At the r²SCAN level, Hf5MoN6 (C2/m) shows a compression modulus of 284 GPa.
According to r²SCAN+rVV10, Ag2HgSnTeS3 (Cm) has a compression modulus of 46 GPa.